DFT results

r²SCAN+rVV10 gives europium oxyiodide (EuOI) (P4/nmm, #129) a states at the Fermi level of 0.68 per eV per atom.
r2SCAN gives Mg1 Zn1 Zr1 (I4mm, #107) a states at the Fermi level of 0.53 per eV per atom.
r2SCAN gives Rh1 Sr2 (Fm-3m, #225) a states at the Fermi level of 1.11 per eV per atom.
r2SCAN gives As2 Co3 Zr1 (C2/m, #12) a states at the Fermi level of 0.38 per eV per atom.
r2SCAN gives As1 Cr1 Ni1 (Pnma, #62) a states at the Fermi level of 0.20 per eV per atom.
r2SCAN predicts that Ge3 Pd2 Y2 (Cmcm, #63) has a states at the Fermi level of 0.44 per eV per atom.
r2SCAN gives Ca2 Mg1 Zn1 (P4/mmm, #123) a states at the Fermi level of 0.69 per eV per atom.
r2SCAN predicts that TiV4Fe5 (P4/mmm) has a states at the Fermi level of 0.74 per eV per atom.
r2SCAN gives Mg3IrIn3Ge2 (P-62m) a states at the Fermi level of 0.33 per eV per atom.
r2SCAN predicts that Y2Pt4InSn3 (P-4m2) has a states at the Fermi level of 0.48 per eV per atom.
r2SCAN predicts that Ag1 Ir2 O6 (P-31m, #162) has a states at the Fermi level of 0.45 per eV per atom.
r2SCAN gives Al4 Au3 Ca2 Pt1 (P-4m2, #115) a states at the Fermi level of 0.44 per eV per atom.
r2SCAN gives Cu1 La4 N2 (Cmcm, #63) a states at the Fermi level of 0.61 per eV per atom.
r2SCAN gives B1 Mg2 Rh2 Sr1 (P4/mmm, #123) a states at the Fermi level of 0.45 per eV per atom.
r²SCAN+rVV10 gives Co2 La6 Rh1 (P-31m, #162) a states at the Fermi level of 1.02 per eV per atom.
r2SCAN gives Al1 Pd1 Sm1 (Pnma, #62) a states at the Fermi level of 0.47 per eV per atom.
r2SCAN gives C3 Hf4 In3 Zr2 (C2/c, #15) a states at the Fermi level of 0.24 per eV per atom.
r2SCAN predicts that Ba1 Ge2 Ni3 (C2/m, #12) has a states at the Fermi level of 0.61 per eV per atom.
r2SCAN gives V2IrGe (P21/m) a states at the Fermi level of 0.58 per eV per atom.
r²SCAN+rVV10 gives As1 La5 S5 (C2/m, #12) a states at the Fermi level of 0.33 per eV per atom.
r2SCAN gives Cu2 Mg6 Pd1 (Immm, #71) a states at the Fermi level of 0.38 per eV per atom.
r2SCAN predicts that Au4 Cu2 Zn5 (P2/m, #10) has a states at the Fermi level of 0.27 per eV per atom.
r2SCAN gives V6CoSi (Pm-3) a states at the Fermi level of 1.28 per eV per atom.
r2SCAN gives Mg7Sn (I4/mmm) a states at the Fermi level of 0.37 per eV per atom.
r2SCAN predicts that Rh6 Ru1 V1 (P4/mmm, #123) has a states at the Fermi level of 0.90 per eV per atom.
r2SCAN predicts that Ga2 Ir3 Zn2 (R-3m, #166) has a states at the Fermi level of 0.42 per eV per atom.
r²SCAN+rVV10 gives Br9 Ce1 Cs3 Cu2 (P-3m1, #164) a states at the Fermi level of 0.67 per eV per atom.
r²SCAN+rVV10 predicts that Ba2 Cu1 Hf1 Se5 (Cmc2_1, #36) has a states at the Fermi level of 0.42 per eV per atom.
r²SCAN+rVV10 gives K3 Na1 Se6 U2 (C2/m, #12) a states at the Fermi level of 0.18 per eV per atom.
r2SCAN predicts that MgAg6Ga2 (C2/m) has a states at the Fermi level of 0.27 per eV per atom.
r2SCAN gives Co1 Sc4 Sn1 (C2/c, #15) a states at the Fermi level of 0.62 per eV per atom.
r2SCAN predicts that Co1 Ir4 Rh5 (P4/mmm, #123) has a states at the Fermi level of 1.07 per eV per atom.